Task: estimate the r2SCAN+rVV10 result for a P atom (bonded to 3 Cl, and to Ru of the surface) of intact adsorbed PCl3 on Ru(0001)-(2×2) with 0.25 ML of O in hcp sites (0.99 nm⁻² coverage) (remark: at best metastable, as a reacted form is lower).
Answer: phosphorus–chlorine bond length 2.06 angstrom, P–Ru bond length to the surface 2.22 angstrom and height h above the top non-H atom of the adsorbate-free slab 1.1 angstrom